First-principles data

compound  space group  method  calculated VBM–CBM gap [eV]
Mo₃WS₁₂  P4  HSE06+D3  1.81